DFT results

## triclinic C$_{34}$H$_{28}$CoN$_{4}$O$_{10}$ (#2)
r2SCAN+rVV10 results
number of electrons in occupied 2p states per C atom: 2.5
normalized first moment of the occupied C 2p projected density of states about the VBM: -6.08 eV
number of electrons in occupied 2p states per O atom: 4.8
normalized first moment of the occupied O 2p projected density of states about the VBM: -4.47 eV